DFT results

formula	space group	system	functional	calculated energy gap [eV]
Pt3Al4	C2/m	-	PBEsol	0.00
MgZn5O6	P-4m2	under uniaxial strain of -1.5% in the [100] direction	PBE0@PBE	3.36
InAlO3	Imma	(010) biaxial strain, ε_∥ = +2%, ε_⊥ = 0	HSE06@PBE	2.91
Fe3PtCo4	P4/mmm	-	PBEsol	0.00